Relaxed structures from a DFT study of Bi on Te's site in Mg3CdTe4 (P-43m)

They can include metastable forms and reference structures, such as a clean host or a free molecule. Learned potentials proposed many of the starting structures, and made any amorphous part.

A periodic cell (BiCd12Mg36Te47, charge -1), relaxed in r2SCAN+rVV10:
96
Lattice="6.4584 12.9167 6.4584 6.4584 6.4584 -12.9167 -6.4584 12.9167 -6.4584" pbc="T T T"
Bi 1.723 21.095 -17.648
Mg -0.007 16.166 -16.15
Mg 3.233 12.918 -16.14
Mg 3.221 19.346 -16.145
Te 4.83 14.545 -14.54
Te 1.639 17.702 -14.515
Te 4.839 20.991 -14.531
Mg 3.258 9.68 -12.921
Cd 0.005 12.922 -12.915
Cd 6.465 12.895 -12.907
Mg -3.225 16.148 -12.909
Mg 3.239 16.133 -12.899
Cd 0.003 19.382 -12.941
Cd 6.472 19.389 -12.9
Mg 3.228 22.601 -12.935
Te 4.794 11.31 -11.27
Te 1.641 14.55 -11.275
Te 4.836 17.737 -11.271
Te -1.626 17.751 -11.286
Te 1.637 21.011 -11.283
Te 8.109 21.014 -11.263
Te 4.825 24.196 -11.285
Mg 3.257 6.445 -9.693
Mg 0.007 9.69 -9.682
Mg 6.44 9.684 -9.683
Mg -3.235 12.902 -9.663
Mg 3.221 12.924 -9.673
Mg 6.467 16.143 -9.678
Mg 0.012 16.154 -9.7
Mg 3.233 19.376 -9.691
Mg 0.006 22.61 -9.691
Mg 6.465 22.611 -9.684
Mg 3.238 25.835 -9.686
Te 4.785 8.102 -8.062
Te 1.627 11.292 -8.078
Te 8.079 11.306 -8.065
Te -1.608 14.559 -8.131
Te 4.82 14.563 -8.08
Te 1.642 17.748 -8.094
Te 8.097 17.738 -8.086
Te 4.827 21.012 -8.092
Te 1.638 24.205 -8.089
Te 8.098 24.198 -8.085
Te 4.825 27.471 -8.09
Cd 0.002 6.464 -6.453
Mg -3.233 9.708 -6.462
Cd -0.03 12.924 -6.451
Mg -3.234 16.138 -6.477
Cd 6.472 19.384 -6.451
Mg 3.24 22.613 -6.454
Mg 3.215 9.696 -6.441
Cd 6.468 12.935 -6.44
Mg 9.7 16.149 -6.442
Mg 3.224 16.151 -6.449
Cd 0.014 19.391 -6.448
Cd -6.331 13.035 -6.335
Te 1.636 8.095 -4.815
Te -1.605 11.247 -4.814
Te 4.821 11.292 -4.814
Te 1.631 14.553 -4.819
Te 8.097 14.565 -4.801
Te 4.826 17.747 -4.819
Te 11.284 17.734 -4.839
Te -1.613 17.761 -4.84
Te 1.655 21.022 -4.82
Te 8.105 21.015 -4.815
Te 4.832 24.202 -4.822
Mg -0.009 3.223 -3.204
Mg 3.237 6.468 -3.235
Mg 0.011 9.676 -3.215
Mg 3.224 12.919 -3.222
Mg -0.026 16.141 -3.231
Mg 6.462 16.157 -3.217
Mg -3.228 19.351 -3.227
Mg 3.228 19.376 -3.219
Mg 0.015 22.607 -3.216
Te 1.64 4.852 -1.664
Te 4.833 8.105 -1.638
Te 1.644 11.279 -1.621
Te 4.823 14.555 -1.631
Te 1.627 17.736 -1.635
Te 8.097 17.746 -1.626
Te -1.641 21.008 -1.64
Te 4.825 21.012 -1.633
Te 1.621 24.191 -1.634
Mg 3.237 9.684 0.01
Cd 6.464 12.925 0.013
Mg 3.228 16.152 0.006
Cd 0.003 19.387 0.003
Te 1.641 8.089 1.643
Te 4.83 11.28 1.639
Te 8.1 14.556 1.647
Te 4.827 17.742 1.636
Te 1.642 21.015 1.643
Mg 3.247 12.925 3.248
Te 4.827 14.536 4.827

A periodic cell (BiCd12Mg36Te47, charge +1, atomic moments summing to 1.2 μB), relaxed in r2SCAN+rVV10:
96
Lattice="6.4584 12.9167 6.4584 6.4584 6.4584 -12.9167 -6.4584 12.9167 -6.4584" pbc="T T T"
Bi 1.603 20.981 -17.599
Te 1.653 17.768 -14.607
Mg 3.246 16.157 -12.955
Mg 3.218 22.593 -12.953
Cd 0.027 19.383 -12.938
Te 4.726 11.383 -11.374
Te 1.616 14.585 -11.336
Te -1.621 17.738 -11.323
Te 4.833 17.741 -11.315
Te 1.646 21.007 -11.303
Te 4.81 24.191 -11.327
Mg 6.231 9.849 -9.691
Mg 3.186 12.979 -9.709
Mg 6.46 16.148 -9.716
Mg 0.017 16.169 -9.725
Mg 3.239 19.368 -9.715
Mg 0.009 22.601 -9.712
Mg 6.441 22.6 -9.726
Mg 3.231 25.82 -9.715
Mg 6.488 29.035 -9.695
Te 4.809 8.075 -8.11
Te 1.663 11.269 -8.14
Te 8.07 11.259 -8.147
Te -1.595 14.507 -8.13
Te 4.829 14.557 -8.122
Te 1.639 17.741 -8.108
Te 8.096 17.739 -8.116
Te 4.819 21.008 -8.123
Te 1.637 24.194 -8.117
Te 8.07 24.204 -8.141
Te 4.819 27.467 -8.128
Mg -3.039 16.259 -6.6
Cd 12.755 19.261 -6.596
Mg 3.225 9.688 -6.463
Cd 0.076 12.907 -6.481
Cd 6.451 12.925 -6.478
Mg 9.674 16.133 -6.491
Mg 3.246 16.153 -6.48
Cd 0.03 19.4 -6.485
Cd 6.448 19.37 -6.494
Mg 3.233 22.601 -6.488
Mg 9.631 22.618 -6.489
Cd 6.454 25.836 -6.491
Mg 3.235 29.057 -6.488
Te -1.525 11.196 -4.902
Te 8.084 21 -4.855
Te 4.834 24.191 -4.854
Te 1.669 8.049 -4.841
Te 4.834 11.276 -4.849
Te 8.098 14.545 -4.846
Te 1.666 14.553 -4.841
Te -1.603 17.747 -4.802
Te 4.832 17.74 -4.848
Te 11.272 17.727 -4.798
Te 1.647 21.016 -4.826
Mg 6.451 16.136 -3.254
Mg 3.241 19.362 -3.251
Mg 6.463 22.599 -3.257
Mg 3.239 25.827 -3.283
Mg 3.264 6.438 -3.246
Mg 0.066 9.644 -3.237
Mg -3.012 12.783 -3.242
Mg 3.247 12.907 -3.243
Mg 0.05 16.131 -3.23
Mg 9.644 19.379 -3.236
Mg -0.001 22.602 -3.245
Te -1.632 8.1 -1.677
Te 4.832 8.088 -1.652
Te 4.827 14.548 -1.653
Te 8.085 17.722 -1.654
Te -1.634 21.01 -1.656
Te 4.837 20.997 -1.669
Te 1.631 4.806 -1.634
Te 1.652 11.277 -1.648
Te -1.606 14.555 -1.649
Te 1.652 17.742 -1.643
Te 1.669 24.209 -1.631
Cd 0.011 6.499 -0.029
Mg 3.249 9.689 -0.016
Cd 0.031 12.912 -0.006
Cd 6.463 12.912 -0.029
Mg 3.244 16.141 -0.014
Cd -0.001 19.368 -0.021
Cd 6.463 19.368 -0.022
Mg 3.251 22.56 -0.018
Te 1.648 8.101 1.613
Te 4.839 11.283 1.623
Te 8.104 14.546 1.606
Te 1.647 14.559 1.622
Te 4.836 17.738 1.619
Te 1.641 20.998 1.611
Mg 3.214 6.467 3.215
Mg 3.22 12.902 3.196
Mg 6.478 16.143 3.184
Mg 3.235 19.365 3.205
Te 4.805 14.592 4.791

A periodic cell (BiCd12Mg36Te47, charge +3), relaxed in r2SCAN+rVV10:
96
Lattice="6.4584 12.9167 6.4584 6.4584 6.4584 -12.9167 -6.4584 12.9167 -6.4584" pbc="T T T"
Bi 2.166 22.235 -17.07
Mg 0.047 16.144 -16.13
Mg 3.362 19.635 -15.984
Te 1.64 17.891 -14.647
Te 5.051 20.954 -14.293
Mg 3.221 16.259 -13.02
Cd 0.026 19.373 -12.889
Mg 3.36 22.445 -12.72
Te 4.647 11.494 -11.436
Te 1.556 14.675 -11.445
Te 4.843 17.666 -11.253
Te -1.717 17.813 -11.305
Te 8.127 14.534 -11.246
Te 1.63 20.941 -11.197
Te 4.839 24.225 -11.249
Mg 3.046 13.068 -9.796
Mg -0.087 16.129 -9.818
Mg 6.506 16.145 -9.654
Mg 3.262 19.285 -9.662
Mg -0.006 22.569 -9.664
Mg 6.439 22.572 -9.683
Mg 9.679 12.944 -9.638
Mg 3.224 25.797 -9.638
Mg 5.771 10.321 -9.312
Te 1.613 11.341 -8.172
Te 4.8 14.517 -8.162
Te 4.827 8.068 -8.139
Te 8.214 10.992 -8.148
Te -1.634 14.515 -8.135
Te 1.598 17.605 -8.127
Te 8.126 17.75 -8.078
Te 4.796 20.979 -8.098
Te 11.307 21.1 -8.064
Te 1.6 24.169 -8.081
Te 8.059 24.204 -8.129
Te 4.795 27.516 -8.127
Mg -2.76 16.775 -7.192
Cd 0.294 19.63 -6.788
Mg 3.125 9.652 -6.565
Mg 9.671 16.108 -6.473
Cd 6.452 19.37 -6.477
Mg 3.242 22.609 -6.469
Mg 9.581 22.615 -6.469
Cd 6.416 25.842 -6.532
Mg -3.215 9.698 -6.403
Cd 0.039 12.92 -6.437
Mg 3.257 16.112 -6.442
Cd 6.187 13.079 -6.239
Te 1.478 8.207 -4.918
Te 4.778 11.144 -4.866
Te 4.842 17.717 -4.851
Te 4.81 24.23 -4.859
Te -1.742 11.466 -4.82
Te 1.698 14.498 -4.819
Te 8.109 14.487 -4.842
Te 11.245 17.697 -4.784
Te 1.651 20.974 -4.81
Te 8.046 21.026 -4.833
Te -1.845 17.391 -4.661
Mg 3.086 6.591 -3.398
Mg -0.095 9.818 -3.269
Mg 9.619 19.394 -3.273
Mg -0.009 22.578 -3.262
Mg 6.417 22.632 -3.26
Mg 3.192 25.857 -3.313
Mg 3.257 12.837 -3.21
Mg 6.463 16.129 -3.247
Mg 3.277 19.331 -3.228
Mg 0.126 15.978 -3.103
Te 1.497 4.985 -1.761
Te 4.732 8.056 -1.657
Te -1.682 8.163 -1.709
Te 4.824 14.525 -1.676
Te 8.06 17.766 -1.667
Te 4.779 21.061 -1.662
Te 1.682 24.161 -1.682
Te 1.665 11.213 -1.63
Te 1.642 17.75 -1.648
Te -1.613 20.981 -1.627
Cd 6.377 19.375 -0.059
Cd -0.027 6.649 -0.029
Cd 6.445 12.923 -0.018
Mg 3.23 16.12 -0.04
Mg 9.659 16.183 -0.045
Cd 0.034 19.361 0.024
Mg 3.256 9.699 0.054
Cd 0.189 12.778 0.183
Te 8.086 14.573 1.584
Te 4.789 17.738 1.592
Te 1.643 21.017 1.638
Te 4.842 11.303 1.661
Te 1.706 14.571 1.696
Mg 6.446 16.15 3.129
Mg 3.219 19.357 3.211
Mg 3.264 12.943 3.266
Cd 6.084 12.518 6.076

A periodic cell (BiCd12Mg36Te47, atomic moments summing to 0.6 μB), relaxed in r2SCAN+rVV10:
96
Lattice="6.4584 12.9167 6.4584 6.4584 6.4584 -12.9167 -6.4584 12.9167 -6.4584" pbc="T T T"
Bi 1.538 21.024 -17.597
Mg 0.011 16.193 -16.175
Mg 3.23 25.835 -16.135
Te 1.665 17.823 -14.615
Mg 3.233 16.192 -12.964
Mg 3.224 9.7 -12.926
Cd 0.004 12.942 -12.935
Cd 6.464 12.916 -12.902
Mg -3.218 16.156 -12.922
Cd 0.008 19.389 -12.915
Mg 3.232 22.626 -12.91
Te 4.783 11.324 -11.284
Te 1.647 14.593 -11.323
Te -1.624 17.744 -11.279
Te 4.83 17.747 -11.294
Te 1.644 21.018 -11.281
Te 4.835 24.219 -11.282
Mg 0.013 9.699 -9.693
Mg 3.217 12.963 -9.697
Mg 6.461 16.148 -9.699
Mg 0.033 16.165 -9.708
Mg 3.244 19.384 -9.695
Mg 0.003 22.603 -9.683
Mg 6.467 22.619 -9.691
Mg 3.241 25.853 -9.687
Mg 6.343 9.78 -9.577
Te 1.675 11.277 -8.103
Te 8.09 11.325 -8.055
Te -1.569 14.508 -8.139
Te 4.826 14.568 -8.093
Te 8.092 17.741 -8.105
Te 1.65 17.751 -8.093
Te 4.832 21.02 -8.103
Te 1.644 24.207 -8.1
Te 8.095 24.218 -8.102
Te 4.841 27.507 -8.113
Te 4.765 8.087 -8.043
Cd 0.011 6.468 -6.461
Mg -3.222 9.71 -6.471
Cd 0.062 12.908 -6.458
Mg -3.087 16.08 -6.475
Mg 3.25 16.165 -6.458
Mg 9.696 16.16 -6.464
Cd 0.018 19.386 -6.458
Cd 6.468 19.384 -6.47
Mg 3.239 22.611 -6.467
Mg 3.208 9.688 -6.404
Cd 6.461 12.953 -6.434
Te 11.293 17.773 -4.861
Te 1.647 8.052 -4.778
Te -1.563 11.253 -4.842
Te 4.832 11.293 -4.813
Te 1.667 14.563 -4.821
Te 8.107 14.579 -4.811
Te -1.613 17.736 -4.805
Te 4.838 17.758 -4.823
Te 1.649 21.018 -4.824
Te 8.096 21.019 -4.829
Te 4.843 24.205 -4.844
Mg 0.007 3.221 -3.228
Mg 3.228 6.409 -3.182
Mg -3.218 6.472 -3.232
Mg 0.033 9.672 -3.21
Mg 3.246 12.923 -3.213
Mg -3.031 12.955 -3.235
Mg 0.053 16.166 -3.214
Mg 6.464 16.159 -3.227
Mg 3.252 19.395 -3.228
Mg 9.687 19.374 -3.244
Mg 0.015 22.613 -3.229
Mg 3.232 25.814 -3.247
Te 1.64 24.201 -1.652
Te 1.651 4.753 -1.559
Te -1.62 8.095 -1.633
Te 4.823 8.086 -1.631
Te 1.653 11.283 -1.624
Te -1.558 14.595 -1.582
Te 4.836 14.565 -1.63
Te 8.099 17.746 -1.636
Te 1.668 17.77 -1.619
Te -1.628 21.019 -1.643
Te 4.841 21.03 -1.634
Cd 0.027 0.095 -0.045
Mg 3.245 9.687 0.011
Cd 0.042 12.92 0.027
Cd 6.468 12.921 0
Mg 3.25 16.159 0.012
Cd 0.013 19.401 0.004
Te 1.648 8.094 1.637
Te 4.838 11.285 1.633
Te 1.654 14.571 1.645
Te 8.11 14.558 1.629
Te 4.847 17.756 1.643
Te 1.656 21.035 1.638
Mg 3.225 12.91 3.214
Te 4.777 14.571 4.774

A periodic cell (BiCd12Mg36Te47, charge +2, atomic moments summing to 0.6 μB), relaxed in r2SCAN+rVV10:
96
Lattice="6.4584 12.9167 6.4584 6.4584 6.4584 -12.9167 -6.4584 12.9167 -6.4584" pbc="T T T"
Mg 0.057 16.127 -16.108
Te 1.657 17.829 -14.599
Te 4.801 27.429 -14.55
Te 4.881 20.949 -14.282
Mg 3.237 16.199 -12.965
Mg 3.188 9.709 -12.853
Cd 6.384 13.056 -12.937
Cd 0.034 19.426 -12.913
Cd 6.423 25.815 -12.874
Mg 3.209 22.574 -12.754
Cd 6.546 19.286 -12.715
Te 1.651 14.582 -11.356
Te 4.768 11.402 -11.325
Te -1.621 17.766 -11.314
Te 8.083 27.445 -11.273
Te 8.086 14.531 -11.242
Te 4.819 17.661 -11.21
Te 1.603 20.969 -11.161
Te 8.13 21.039 -11.203
Te 4.826 24.202 -11.204
Mg -0.01 16.112 -9.787
Mg 3.222 6.503 -9.675
Mg 3.192 12.993 -9.688
Mg 9.668 25.791 -9.69
Mg 6.364 10.031 -9.586
Mg 9.538 12.895 -9.555
Mg 6.481 16.117 -9.605
Mg 3.219 19.286 -9.64
Mg 9.699 19.404 -9.631
Mg 6.432 22.578 -9.628
Mg 3.224 25.818 -9.619
Te 4.914 8.125 -8.172
Te -1.572 14.432 -8.193
Te 1.646 11.283 -8.144
Te 1.595 17.617 -8.057
Te 8.134 17.735 -8.051
Te 4.79 20.953 -8.07
Te 11.301 21.093 -8.054
Te 1.602 24.18 -8.055
Te 8.086 24.182 -8.074
Te 4.832 27.489 -8.084
Te 4.807 14.546 -8.035
Te 8.052 11.334 -7.835
Mg -3.031 16.386 -7.048
Cd 12.578 19.012 -6.79
Cd 0.276 19.651 -6.75
Mg 3.235 3.258 -6.481
Mg 3.27 9.695 -6.543
Mg 3.222 22.582 -6.456
Cd 6.45 25.832 -6.471
Mg -3.219 9.64 -6.408
Cd 0.081 12.881 -6.441
Mg 3.249 16.121 -6.373
Mg 9.672 16.09 -6.423
Cd 6.469 19.361 -6.448
Cd 6.369 12.998 -6.27
Te 1.655 8.125 -4.912
Te -1.559 11.234 -4.855
Te 4.82 24.177 -4.855
Te 4.758 11.249 -4.778
Te 1.623 14.527 -4.772
Te 4.844 17.735 -4.797
Te 11.274 17.705 -4.757
Te 1.636 20.989 -4.763
Te 8.075 21.009 -4.804
Te 8.103 14.57 -4.724
Te -2.118 17.244 -4.579
Bi -4.241 15.143 -4.386
Mg 3.2 6.482 -3.336
Mg 3.2 25.814 -3.325
Mg 0.087 9.674 -3.235
Mg 6.409 9.695 -3.187
Mg 3.205 12.886 -3.163
Mg 6.463 16.172 -3.169
Mg 3.234 19.306 -3.197
Mg -0.031 22.581 -3.209
Mg 6.43 22.601 -3.229
Mg -2.921 12.838 -3.11
Mg -0.026 15.973 -3.092
Te 1.501 4.944 -1.753
Te -1.667 8.142 -1.719
Te 4.784 21.012 -1.651
Te 4.725 8.079 -1.61
Te 1.638 11.251 -1.55
Te 4.799 14.561 -1.628
Te 1.552 17.732 -1.647
Te 8.102 17.786 -1.621
Te 1.695 24.161 -1.642
Cd 6.429 12.934 -0.006
Mg 3.175 16.146 -0.025
Cd 6.421 19.396 -0.013
Mg 3.237 9.705 0.107
Te 8.095 14.57 1.596
Te 4.783 17.743 1.587
Te 4.843 11.316 1.696
Mg 6.435 16.15 3.131

A periodic cell (BiCd12Mg36Te47, charge +4, atomic moments summing to 0.6 μB), relaxed in r2SCAN+rVV10 with forces of up to 0.10 eV/Å left:
96
Lattice="6.4584 12.9167 6.4584 6.4584 6.4584 -12.9167 -6.4584 12.9167 -6.4584" pbc="T T T"
Te 1.548 17.741 -14.552
Mg 3.217 16.127 -12.978
Cd -0.007 19.344 -12.799
Mg 3.306 22.483 -12.809
Te 1.6 14.501 -11.451
Te 4.859 11.302 -11.382
Te 4.816 17.718 -11.353
Te 4.83 24.186 -11.296
Te -1.704 17.704 -11.245
Te 1.634 20.971 -11.237
Mg 3.153 12.922 -9.853
Mg -0.008 15.995 -9.844
Mg 6.49 16.227 -9.72
Mg 3.252 19.299 -9.7
Mg 6.439 22.563 -9.699
Mg 3.21 25.746 -9.67
Mg 6.47 28.991 -9.723
Mg 5.673 10.344 -8.994
Te 4.784 14.55 -8.259
Te 8.216 11.197 -8.2
Te 1.683 11.254 -8.182
Te 1.567 17.625 -8.169
Te 4.782 27.459 -8.156
Te 4.796 7.979 -8.063
Te -1.602 14.491 -8.103
Te 8.12 17.768 -8.11
Te 4.785 20.979 -8.118
Te 1.592 24.147 -8.094
Te 8.087 24.156 -8.135
Mg -2.359 16.979 -7.375
Cd 0.317 19.712 -6.843
Cd 6.384 25.764 -6.58
Mg 3.118 9.576 -6.495
Cd 0.146 12.888 -6.504
Mg 3.258 16.138 -6.513
Mg 9.667 16.148 -6.487
Cd 6.454 19.391 -6.502
Mg 3.24 22.599 -6.474
Mg 9.626 22.578 -6.466
Cd 6.185 13.202 -6.295
Te 4.813 11.189 -4.953
Te 1.487 8.063 -4.915
Te -1.626 11.305 -4.946
Te 1.721 14.52 -4.871
Te 8.134 14.495 -4.863
Te 4.863 17.693 -4.899
Te 11.256 17.709 -4.792
Te 1.657 20.972 -4.815
Te 8.046 21.023 -4.849
Te 4.798 24.21 -4.846
Te -1.653 17.693 -4.743
Bi -4.118 16.178 -4.218
Mg 3.063 6.476 -3.362
Mg -0.039 9.686 -3.295
Mg 6.442 9.684 -3.259
Mg 3.275 12.85 -3.271
Mg 6.469 16.11 -3.274
Mg 3.28 19.284 -3.277
Mg 9.604 19.383 -3.296
Mg 0.013 22.616 -3.289
Mg 6.408 22.605 -3.267
Mg 3.203 25.876 -3.312
Mg 0.166 16.032 -3.188
Mg -2.896 12.561 -2.911
Te -1.65 8.095 -1.692
Te 4.715 8.062 -1.731
Te 1.638 11.24 -1.712
Te 4.824 14.52 -1.705
Te 8.079 17.725 -1.698
Te 4.778 21.004 -1.702
Te 1.693 24.181 -1.69
Te 1.597 4.825 -1.617
Te -1.572 14.547 -1.623
Te 1.657 17.733 -1.649
Te -1.544 21.055 -1.586
Mg 9.668 16.145 -0.069
Cd 6.364 19.301 -0.117
Cd 0.027 6.594 -0.024
Mg 3.254 9.738 -0.028
Cd 0.11 12.845 0.026
Cd 6.439 12.918 -0.046
Mg 3.256 16.11 -0.044
Cd 0.047 19.337 0.026
Mg 3.211 22.54 -0.018
Te 1.659 8.154 1.613
Te 4.834 11.297 1.617
Te 1.636 14.566 1.598
Te 8.091 14.553 1.558
Te 4.826 17.695 1.604
Te 1.667 20.976 1.64
Mg 6.495 16.116 3.15
Mg 3.292 6.708 3.235
Mg 3.215 12.939 3.174
Mg 3.244 19.31 3.207
Te 4.806 14.61 4.779
Cd 6.052 12.511 6.034

A periodic cell (BiCd6Mg18Te23, charge +1, atomic moments summing to 1.2 μB), relaxed in r2SCAN+rVV10 with forces of up to 0.12 eV/Å left:
48
Lattice="6.4584 -6.4584 6.4584 6.4584 -6.4584 -6.4584 6.4584 12.9167 0" pbc="T T T"
Te 11.247 -1.661 -4.807
Te 8.099 1.659 -4.839
Te 11.314 4.853 -4.833
Bi 7.875 -4.728 -4.736
Mg 12.921 -3.212 -3.213
Mg 9.67 0.026 -3.238
Mg 6.465 3.231 -3.232
Mg 12.884 3.206 -3.235
Mg 9.672 6.457 -3.243
Mg 9.793 -6.6 -3.13
Mg 6.326 -3.018 -3.014
Te 4.848 1.579 -1.663
Te 11.299 -11.285 -1.612
Te 11.245 -4.793 -1.642
Te 8.127 -1.551 -1.554
Te 14.542 -1.635 -1.618
Te 11.266 1.628 -1.631
Te 8.097 4.813 -1.636
Te 14.497 4.817 -1.631
Te 11.25 8.071 -1.611
Mg 3.339 3.303 -0.157
Cd 12.904 -6.414 0.013
Mg 9.671 -3.218 0.038
Mg 16.163 -3.211 -0.008
Cd 12.898 -0.009 -0.002
Mg 9.68 3.223 0.003
Mg 16.127 3.216 0.001
Cd 6.46 6.428 0.003
Cd 12.884 6.455 0.035
Mg 9.637 9.63 0.02
Cd 6.478 0.053 0.073
Te 11.257 -8.068 1.601
Te 8.072 -4.822 1.631
Te 4.811 -1.659 1.595
Te 14.542 1.619 1.619
Te 11.26 4.813 1.647
Te 11.281 -1.64 1.654
Te 8.106 1.661 1.69
Te 8.066 8.058 1.67
Mg 9.656 -6.458 3.2
Mg 6.432 -3.249 3.21
Mg 9.689 -0.016 3.248
Mg 12.875 3.172 3.199
Mg 9.685 6.442 3.253
Te 14.585 4.73 4.746
Te 8.027 -1.636 4.827
Te 11.274 1.608 4.849
Cd 12.988 6.351 6.341

A periodic cell (BiCd12Mg36Te47, charge +3), relaxed in r2SCAN+rVV10:
96
Lattice="6.4584 12.9167 6.4584 6.4584 6.4584 -12.9167 -6.4584 12.9167 -6.4584" pbc="T T T"
Te 1.567 17.76 -14.553
Te 4.798 27.445 -14.54
Mg 3.201 16.128 -12.932
Mg 3.197 22.548 -12.87
Cd 6.432 25.781 -12.928
Cd -0.002 19.355 -12.796
Bi 5.583 7.644 -11.721
Te 4.792 11.286 -11.389
Te 1.596 14.538 -11.335
Te 8.093 14.581 -11.276
Te -1.672 17.691 -11.257
Te 4.79 17.742 -11.332
Te 4.792 24.176 -11.301
Te 1.615 20.994 -11.229
Te 8.121 21.003 -11.241
Mg 3.167 12.931 -9.739
Mg 9.659 12.939 -9.704
Mg -0.012 16.09 -9.705
Mg 6.385 16.133 -9.731
Mg 3.2 19.314 -9.675
Mg 9.603 19.25 -9.689
Mg 6.394 22.559 -9.72
Mg 3.218 25.804 -9.7
Mg 6.481 29.052 -9.72
Mg 5.919 10.23 -9.132
Te 8 24.245 -8.204
Te 4.788 27.513 -8.162
Te 4.783 7.978 -8.079
Te 1.662 11.228 -8.138
Te 8.133 11.296 -8.053
Te -1.646 14.431 -8.099
Te 4.821 14.477 -8.135
Te 1.597 17.671 -8.098
Te 7.973 17.726 -8.101
Te 4.777 20.982 -8.119
Te 11.179 21.026 -8.054
Te 1.611 24.201 -8.101
Mg -2.829 16.507 -6.812
Cd -5.299 12.734 -6.588
Mg 9.594 16.134 -6.571
Cd 6.423 25.881 -6.558
Cd 0.119 12.895 -6.47
Mg 3.241 16.096 -6.505
Cd 0.033 19.366 -6.474
Mg 3.201 22.588 -6.497
Mg 9.472 22.695 -6.527
Mg 3.178 9.647 -6.425
Cd 6.481 12.969 -6.402
Cd 6.367 19.378 -6.45
Mg 3.213 29.006 -6.435
Te 4.836 11.242 -4.869
Te -1.636 11.252 -4.934
Te 8.079 20.975 -4.851
Te 4.904 24.148 -4.944
Te 1.606 8.043 -4.823
Te 1.68 14.516 -4.83
Te 8.125 14.585 -4.806
Te -1.599 17.743 -4.758
Te 4.799 17.684 -4.85
Te 11.171 17.769 -4.802
Te 1.657 20.97 -4.842
Mg 3.332 25.775 -3.408
Mg 0.001 9.659 -3.256
Mg 3.226 19.311 -3.25
Mg -0.103 22.488 -3.332
Mg 6.446 22.569 -3.259
Mg 0.029 3.201 -3.221
Mg 3.221 6.458 -3.234
Mg 6.426 9.677 -3.197
Mg 3.24 12.846 -3.24
Mg 0.076 16.11 -3.241
Mg 6.398 16.095 -3.24
Mg 9.46 19.295 -3.127
Mg -2.807 12.535 -2.849
Te 1.936 23.853 -1.944
Te -1.676 8.099 -1.678
Te 1.6 11.262 -1.654
Te 4.922 20.866 -1.685
Te 1.581 4.833 -1.613
Te 4.803 8.061 -1.616
Te 4.787 14.504 -1.646
Te -1.587 14.591 -1.604
Te 8.005 17.616 -1.563
Te 1.638 17.72 -1.622
Cd 0.006 6.576 -0.011
Mg 3.218 9.696 -0.02
Cd 0.056 12.915 0.046
Cd 6.443 12.915 -0.025
Mg 3.224 16.107 -0.012
Mg 3.351 22.383 -0.039
Cd 6.437 19.271 0.071
Te 4.809 11.284 1.622
Te 1.606 21.005 1.587
Te 8.074 14.502 1.659
Te 4.791 17.662 1.687
Mg 3.203 19.372 3.182

A periodic cell (BiCd12Mg36Te47, charge +3), relaxed in r2SCAN+rVV10:
96
Lattice="6.4584 12.9167 6.4584 6.4584 6.4584 -12.9167 -6.4584 12.9167 -6.4584" pbc="T T T"
Mg 0.088 16.201 -16.14
Te 1.694 17.984 -14.714
Te 4.757 14.606 -14.571
Mg 3.199 16.311 -13.024
Mg -3.193 16.178 -12.9
Cd 6.458 25.834 -12.905
Cd 0.094 19.377 -12.845
Mg 3.292 22.57 -12.814
Te 4.887 11.316 -11.394
Te 1.633 14.61 -11.397
Te 4.829 17.726 -11.272
Te 8.089 27.472 -11.278
Te -1.624 17.764 -11.162
Te 1.676 20.99 -11.195
Te 4.841 24.232 -11.243
Mg 3.296 13.021 -9.835
Mg -0.009 9.725 -9.71
Mg 9.655 12.899 -9.707
Mg 0.122 16.144 -9.739
Mg 6.503 16.195 -9.668
Mg 0.027 22.621 -9.675
Mg 6.45 22.607 -9.666
Mg 9.661 25.83 -9.688
Mg 3.258 25.865 -9.651
Mg 3.294 19.354 -9.639
Mg 6.052 10.058 -9.296
Te 1.699 11.381 -8.253
Te 8.177 11.21 -8.077
Te 4.89 14.525 -8.132
Te 8.154 17.784 -8.095
Te 1.647 24.217 -8.078
Te 8.082 24.207 -8.08
Te 4.858 27.562 -8.108
Te 4.809 8.008 -8.045
Te 1.686 17.649 -8.043
Te 4.821 21.028 -8.046
Te -1.721 14.543 -7.824
Mg -2.409 17.357 -7.655
Cd 12.491 19.035 -6.828
Mg 3.221 9.779 -6.564
Cd 0.218 19.556 -6.64
Mg 9.669 16.095 -6.488
Cd 6.489 19.385 -6.469
Cd 6.415 25.843 -6.511
Cd 0.208 12.803 -6.369
Cd 6.505 12.924 -6.447
Mg 3.349 16.066 -6.412
Mg 9.641 22.611 -6.446
Mg 3.242 22.654 -6.432
Bi -3.557 15.26 -5.549
Te 1.5 8.287 -5.042
Te 4.855 11.245 -4.862
Te -1.59 11.264 -4.873
Te -1.72 17.517 -4.869
Te 1.734 14.515 -4.784
Te 8.115 14.54 -4.815
Te 4.886 17.73 -4.836
Te 11.236 17.707 -4.789
Te 1.646 21.014 -4.792
Te 8.082 21.034 -4.815
Te 4.807 24.283 -4.783
Mg 3.11 6.739 -3.53
Mg -2.953 13.107 -3.343
Mg 3.269 19.325 -3.257
Mg -0.008 9.708 -3.196
Mg 3.317 12.851 -3.186
Mg 0.113 16.061 -3.176
Mg 6.497 16.144 -3.22
Mg 9.623 19.381 -3.237
Mg -0.021 22.606 -3.229
Mg 3.166 25.878 -3.221
Te 1.542 5.15 -1.916
Te 4.772 8.049 -1.668
Te 1.631 17.776 -1.654
Te -1.633 20.967 -1.673
Te 4.79 21.045 -1.711
Te 1.669 11.25 -1.617
Te 4.846 14.565 -1.637
Te 8.105 17.744 -1.604
Te 1.668 24.189 -1.605
Te -1.524 14.583 -1.529
Cd 6.379 19.377 -0.078
Cd 0.025 6.638 -0.033
Mg 3.275 9.715 0.043
Cd 6.487 12.958 -0.01
Mg 3.213 16.146 -0.039
Mg 3.249 22.548 0.025
Cd 0.085 12.87 0.073
Te 4.87 11.327 1.646
Te 1.648 14.594 1.649
Te 8.122 14.592 1.63
Te 4.777 17.773 1.587
Te 1.679 8.123 1.655
Mg 6.477 16.223 3.111
Mg 3.245 12.973 3.2
Te 4.851 14.678 4.785
